First-principles data

According to r2SCAN+rVV10, Rb₃GeSe₃ in C2/m, monoclinic has a volume of 34 Å³ per atom.

At the PBE level, TaIr₂Zn in Fm-3m, cubic shows a volume of 15 Å³ per atom.